Simulation summary

With rSCAN, we obtain for Ge2BiSbTe5 (Cm) a calculated band-gap energy of 0.21 eV.